Simulation summary

amorphous SiO2 surface bearing 4.1 OH groups per nm², reaction O-H* + O-SnCl3* → (O)2SnCl2* + HCl (later ligand exchange; following O-H* + SnCl4 → O-SnCl3* + HCl; the grafted Sn is bonded to one O and one OH of the surface), periodic surface cell, 1.45 nm² / HSE06-D3(BJ)//r2SCAN+rVV10 (remark: r2SCAN+rVV10 missed its lab check on barriers; one patch of a glass that a learned potential made) / ΔE‡: 0.89 eV / Eb,rev referenced to the adsorbed products: 0.40 eV / max(Ej − Ei) over all states i and later states j of the reaction path, including the desorbed state: 0.89 eV